* antiparallel BL HfS2 in the AbC AcB → AbC BaC sliding transition, at +2% biaxial strain, sites lettered from the bottom, anions in capitals: optB86b-vdW (remark: not checked against measurements; this method probably binds layers somewhat too strongly) binding energy between the layers 19.95 meV/Å^2, interlayer sliding barrier 12.30 meV per unit cell, sliding barrier per area ΔE/A 1.046 meV/Å^2
* zircon-type ZrSiO4, F(O)–V(Si) pair, charge 0, spin 1/2, about Cs symmetry, nucleus: Si with 4 O at 1.62 to 1.64 Å, 4.33 Å from the atom with the most spin, mean of 2 alike: DD-PBE0 on HSE06 geometries (remark: the isotropic part lacks core polarization) Fermi-contact hyperfine coupling a for silicon-29 0.57 MHz, anisotropic part b of the silicon-29 hyperfine interaction (where A∥ = a + 2b) -0.13 MHz
* amorphous oxide with a metal composition of In:Ga:Zn = 3:2:1, In atom (bonded to 5 O; to 6 O without the defect; 3.64 Å from the defect) at interstitial H (charge +1; as a hydroxyl; nearest metals Ga at 2.5 Å, In at 2.7 Å, Zn at 2.8 Å, Ga at 3.1 Å and In at 3.1 Å): LAK on r2SCAN geometries (remark: such values missed their lab check, which had only other elements; a learned potential made the glass; includes a lasting rearrangement of the glass) C_Q (e²qQ/h) of ¹¹⁵In -329 MHz
* clean Mo(110), band of the antisymmetric N-C stretch of CH3 bonded to N (mixed with the rock of CH3 bonded to N; one mode per cell) at the reacting site before the step NMe2* → NMe* + CH3* (earlier: NMe2 is adsorbed alone), 1.1 nm² cell: rev-vdW-DF2 (remark: not checked against measurements) IIR per cell (E ⊥ surface) 0.0 km/mol
* diffusion of the pair of substitutional Ta and a vacancy on Si sites along the (112)[1-10] symmetric tilt grain boundary in C11b WSi2: RPBE (remark: not checked against measurements) migration barrier Em, [11-1] direction 4.77 eV
* wurtzite ZnO, Li(Zn)–S(O) pair, charge 0, spin 1/2, about Cs symmetry, nucleus: Zn with 3 O at 1.94 to 1.95 Å and 1 S at 2.28 Å, 2.28 Å from the atom with the most spin, mean of 2 alike: HSE06 (remark: this charge is never the stable one; the isotropic part lacks core polarization) principal component of A(⁶⁷Zn) with the smallest absolute value -11.2 MHz, ⁶⁷Zn principal hyperfine coupling constant (intermediate in magnitude) -13.0 MHz, largest-magnitude principal value of the ⁶⁷Zn hyperfine tensor -17.1 MHz
* alpha-quartz SiO2 (P3221), S on O's site next to Zr on Si's site, net spin 0 μB at charge 0 and 1 μB at charge -1: r2SCAN (remark: such barriers missed their lab check, and real ones can be far lower) classical barrier for electron capture at charge state 0 (configuration-coordinate diagram) 0.12 eV
* NbSi2 (P6_222, no. 180), B hopping between interstitial positions, at the highest saddle for diffusion within the (001) plane, B next to 2 Si and 1 Nb, host Si displaced off the lattice sites: r2SCAN net Bader charge of boron -1.47 e, boron atomic volume V from Bader partitioning 11.8 Å³